Crystal	Space group	Functional	Remark	Formation energy [eV per atom]
NiRuSi	P4/nmm, No. 129	HSE06	doubtful: it includes the strain energy of another functional's geometry	-0.57